Simulation summary

formula  system  theory  remark  ¹⁷⁷Hf Fermi contact hyperfine interaction [MHz]  ¹⁷⁷Hf anisotropic hyperfine parameter b (A∥ = a + 2b) [MHz]
baddeleyite-type hafnia  V(O)-W(Hf) pair, charge -2, spin 1, on the O site with 3 Hf at a mean 2.08 Å, about C1 symmetry, nucleus: Hf with 6 O at 2.06 to 2.38 Å and 1 W at 2.75 Å, 2.75 Å from the atom with the most spin  PBEsol on HSE06 geometries  hardly checked against measurements for such a metal; the ground state is unsure; the isotropic part lacks core polarization  -16.6  -1.02